According to r2SCAN, Li7B18Cl [Amm2, orthorhombic] has an average partial charge on lithium by Bader partitioning of 0.89 e, an average partial charge on boron by Bader partitioning of -0.29 e and an average partial charge on chlorine by Bader partitioning of -0.94 e.